| Crystal | Case | Functional | Remark | Binding energy E_b of the carbon 1s level with respect to the vacuum level of the surface without adsorbates (calibrated to one measured line) [eV] |
|---|---|---|---|---|
| (-111)-oriented monoclinic HfO2 with a hydroxylated surface holding 2.3 terminal OH, 2.3 bridged OH and 2.3 H2O per square nanometre | C atom (in C5HF6O2; bonded to H and 2 C) of reacted hexafluoroacetylacetone (enol) (split into C5HF6O2 (on Hf) and H (on O)), adsorbed at an areal density of 0.76/nm² | HSE06 ΔSCF on r2SCAN+rVV10 geometries | its lab check passed, but had no case like this; other products may be lower | 289.80 |